DFT results

2H-AlN, vanadium-for-Al substitution, total spin moment of 2 μB in the 0 charge state and 3 μB in the -1 charge state by HISS + one-dimensional multiphonon theory with HSE06 coupling (remark: from an extrapolated curve; other routes probably dominate; such values missed their lab check badly, and real capture can be far faster) -> direct multiphonon capture cross-section at 300 K (electron capture at charge 0) 3.6e-19 cm²
wurtzite GaN in P63mc, Al on Ga's site next to Fe on Ga's site, net spin 5 μB at charge 0 and 4 μB at charge -1 by HSE06 + one-dimensional multiphonon theory (remark: such values missed their lab check badly, and real capture can be far faster) -> direct multiphonon capture cross-section at 300 K (electron capture at charge 0) 3.7e-17 cm², direct multiphonon capture cross-section at 150 K (electron capture at charge 0) 5.5e-17 cm², direct multiphonon capture cross-section at 450 K (electron capture at charge 0) 2.8e-17 cm², direct multiphonon capture coefficient at 300 K (electron capture at charge 0) 9.6e-10 cm³/s, activation energy of the capture cross-section near 300 K (electron capture at charge 0) -0.02 eV
corundum (Al₂O₃), nearest-neighbor Hᵢ–Si_Al pair, spin state with total moment 1 μB for defect charge -1 and 0 μB for defect charge -2, metastable form of the defect at charge -1 by HISS + one-dimensional multiphonon theory with HSE06 coupling (remark: it has rearranged away from the named sites; such values missed their lab check badly, and real capture can be far faster) -> direct multiphonon capture cross-section at 300 K (electron capture at charge -1) 1e-15 cm²
beta-N₄Si₃, nearest-neighbor Hᵢ–V_Si pair, total spin moment of 1 μB in the 0 charge state and 0 μB in the -1 charge state by DD-r2SCAN + one-dimensional multiphonon theory with HSE06 coupling (remark: from an extrapolated curve; near or past the s-wave limit, so it only shows fast capture; such values missed their lab check badly, and real capture can be far faster) -> direct multiphonon capture cross-section at 300 K (hole capture at charge -1) 1.8e-14 cm²